Calculated properties

We ran HSE06 hybrid DFT on Cu on B's site in BN [F-43m] (charge -1, spin 1/2, about Cs symmetry, nucleus: B with 4 N at 1.49 to 1.58 Å, 2.6 Å from the atom with the most spin) and found that its quadrupole coupling eQVzz/h of ¹¹B is -0.68 MHz, its field-gradient asymmetry η is 0.41, its net spin on the atom (in its Voronoi cell) is 0.000 electrons and its net p spin on the atom (in its PAW sphere) is 0.001 electrons.